Simulation summary

Ru2P2SeS (P-1, No. 2) (P-1 order with 57% unlike pairs) was studied in DFT-PBEsol, where its energy relative to the P-1 order with 36% unlike pairs equals 4.699 meV/atom.